ZnSeF (C2), (100) surface, 13.6 Å film | HSE06 | surface energy σ 0.31 J m⁻²
Sc2NiAl, (110) slab, approximately 9 Å thick | r2SCAN | vacuum work function 3.74 eV
Zn4O3S (I-42m, no. 121), sulfur-site selenium, 1-in-4 replacement | r2SCAN | unit-cell parameter a 4.811 Å | unit-cell parameter c 9.404 Å | average distance from the dopant site to its 4 nearest neighbors 2.357 Å | ΔV/V (per-atom volumes) 0.988 %
Y3Zn2Al7 (C2/m), Ti substituting for Y (16-fold site), 1 in 9 | r2SCAN | average DOS within approximately ±0.4 eV of the Fermi level 0.379 states/eV per atom
Rh3Al (P4/mbm, no. 127), rhodium-site silver (12-fold site), 1-in-24 replacement | LDA | average DOS within approximately ±0.4 eV of the Fermi level 0.859 states/eV per atom
Cd5S2Se3 (C2), (100) surface, 18.9 Å film | HSE06 | calculated band-gap energy 1.52 eV
MgAuZn2 (I-4m2) | AM05 | average DOS within approximately ±0.2 eV of the Fermi level 0.233 states/eV per atom | average band velocity magnitude at EF 11.52 10⁵ m/s
TiCo (P4/mmm, no. 123) | PBEsol+DMFT | calculated band-gap energy 0.00 eV [lab value: TiCo (Pm-3m): band gap = 0 eV (a metal, no gap)]
La4N2O3 (C2/m), (010) surface, 3.7 Å film | LDA (remark: doubtful: it includes the strain energy of another functional's geometry) | surface energy σ 0.96 J m⁻²
CuRhF6 (P-31c, no. 163) | PBEsol | calculated ε(lowest unoccupied) − ε(highest occupied) 0.000 eV
Nb3V4Sn2 (P-3m1, no. 164) | PBEsol | average DOS within approximately ±0.2 eV of the Fermi level 1.115 states/eV per atom | Hill-averaged shear modulus GH 57.37 GPa | polycrystalline Young's modulus (Hill) 155.1 GPa | elastic stiffness coefficient c11 254.7 GPa | elastic stiffness coefficient c12 154.4 GPa | elastic stiffness coefficient c13 111.8 GPa
WRh3 (P6_3/mmc, no. 194) | PBEsol | average DOS within approximately ±0.4 eV of the Fermi level 0.695 states/eV per atom
Pd2Ga2Al, (10-10) slab, roughly 11 angstroms thick, using the ordered phase's crystallographic axes, outermost gallium atoms replaced by tin | PBEsol | vacuum work function 4.53 eV
Y2CuAl3 (Cm), (010) surface, 11.1 Å film | PBEsol | calculated band-gap energy 0.00 eV
Ca2MgSe3 (Immm, no. 71) | PBEsol+D3(BJ) (remark: doubtful) | electron effective mass 0.40 m_0
V2Mo5 (C2/m, no. 12), (001)-oriented surface, film 13.6 angstroms in thickness | PBEsol | vacuum work function 3.82 eV